Simulation summary

Formula	Method	Remark	Result
Zn₀.₅Mg₀.₅S₀.₆₂₅Se₀.₃₇₅/Zn₀.₇₅Cd₀.₂₅S₀.₃₇₅Se₀.₆₂₅, (001) orientation, at the in-plane lattice constant of GaAs	HSE06 with spin–orbit coupling	-	conduction band step from Zn₀.₅Mg₀.₅S₀.₆₂₅Se₀.₃₇₅ to Zn₀.₇₅Cd₀.₂₅S₀.₃₇₅Se₀.₆₂₅ -0.497 eV; valence band step from Zn₀.₇₅Cd₀.₂₅S₀.₃₇₅Se₀.₆₂₅ to Zn₀.₅Mg₀.₅S₀.₆₂₅Se₀.₃₇₅ -0.578 eV; calculated E_g(Zn₀.₅Mg₀.₅S₀.₆₂₅Se₀.₃₇₅) 3.329 eV; calculated E_g(Zn₀.₇₅Cd₀.₂₅S₀.₃₇₅Se₀.₆₂₅) 2.255 eV
Pd(001) on CaO(001) (rock salt structure)	r²SCAN+rVV10	this method failed a lab check: a work of adhesion's change between two substrates	work of separation (WoS) 1.21 J/m²; W_ad (capped at 2γ_metal) 1.21 J/m²; wetting angle θ 115 °
V₂MoO₈(010) (Cmm2) covered by Ni₃S₂(01-12) (R32)	r²SCAN+rVV10 with HSE06 band edges	this method failed a lab check: a barrier's change between two metals on one substrate	φ_Bn -0.06 eV; φ_Bp 2.01 eV
Sc/BeTe(110) contact	r²SCAN with HSE06 band edges	this method failed a lab check: a barrier's change between two contacts on one III–V crystal; this method failed a lab check: a barrier's change between two nitrides or other such compounds on Si or Ge	φ_Bn 1.17 eV; φ_Bp 1.24 eV
Sc/AlN(000-1) contact	DFT-r2SCAN	-	interfacial energy -0.84 J/m²
1L-PtTeS/1L-MoS₂	HSE06 with r²SCAN's spin-orbit shift	-	calculated E_g(MoS₂) 2.074 eV; calculated E_g(PtTeS) 1.230 eV
Pa-3 PdSb2(110) on P42/mnm NiF2(110)	r²SCAN+rVV10	this method failed a lab check: work of separation	work of interfacial separation 0.75 J/m²
NbFeSb(110) (F-43m)/TiO₂(101) (I4₁/amd) heterojunction	r²SCAN+rVV10 with HSE06 band edges	-	valence band step from TiO₂ to NbFeSb 2.75 eV; conduction band step from TiO₂ to NbFeSb 0.41 eV
4H-SiC–a-B₀.₆Si₀.₄O₁.₀₃N₀.₄₄ interface	dielectric-dependent PBE0	a learned potential made the glass	calculated E_g,ins 7.866 eV
MgSe/Cd₀.₆₈₇₅Mg₀.₃₁₂₅S, (001) orientation, at the in-plane lattice constant of InP	HSE06 with spin–orbit coupling	-	conduction band step from MgSe to Cd₀.₆₈₇₅Mg₀.₃₁₂₅S -0.862 eV; valence band step from Cd₀.₆₈₇₅Mg₀.₃₁₂₅S to MgSe -0.030 eV; calculated E_g(MgSe) 3.524 eV; calculated E_g(Cd₀.₆₈₇₅Mg₀.₃₁₂₅S) 2.632 eV
PdH/ZnO(000-1) contact	r²SCAN with HSE06 band edges	this method failed its lab check	φ_Bn 0.31 eV; φ_Bp 2.19 eV
NbNi₃/AlGaN₂(000-1) contact	DFT-r2SCAN	-	interfacial energy 2.13 J/m²
double-layer TaS₂	r²SCAN+rVV10	this method failed a lab check: work of separation	interlayer separation energy 0.349 J/m²
BaSnF₆(10-10) (R-3)/ZrO₂(100) (Pca2₁)	r²SCAN+rVV10	-	work of interfacial separation 1.39 J/m²; shortest film–substrate distance 2.01 angstrom; interface dipole Δ -0.37 eV
Hf₂N₂S(0001) (P-3m1)/MgO(100) (Fm-3m)	r²SCAN+rVV10	-	work of interfacial separation 0.96 J/m²; shortest film–substrate distance 2.10 angstrom; interface dipole Δ 1.51 eV
ReB₂/InP(001) contact	r²SCAN with HSE06 band edges	this method failed its lab check	φ_Bn 0.31 eV; φ_Bp 1.03 eV